First-principles data

[r2SCAN ΔSCF on r2SCAN+rVV10 geometries] adsorbate-free Ru(0001), surface Ru atom (bonded to 9 Ru, and to N of the adsorbate; 0.1 Å above the adsorbate-free surface's top heavy atom; one of 3 alike) beside intact adsorbed NO, surface coverage 0.99 nm⁻²: binding energy of the Ru 3d5/2 photoemission line (zero at the Fermi level, calibrated using one measured line) = 279.73 eV, Ru 3d5/2 CLS relative to the substrate component = -0.27 eV, initial-state component of the Ru 3d5/2 binding energy shift with respect to the substrate line = -0.22 eV, relaxation contribution to the Ru 3d5/2 chemical shift with respect to the substrate peak = -0.05 eV
[PBEsol ΔSCF on r2SCAN+rVV10 geometries] bare RuAl(110), surface Ru atom (bonded to 6 Al and 4 Ru, and to 2 O of the adsorbate; 0.1 Å above the adsorbate-free surface's top heavy atom) beside reacted O3 (split into 3 × O (on Al and Ru)), coverage 1.00 per nm² (remark: its lab check passed, but had no case like this; its calibration, in a metal, may not carry over; other products may be lower): binding energy of the Ru 3d5/2 photoemission line (zero at the Fermi level, calibrated using one measured line) = 279.45 eV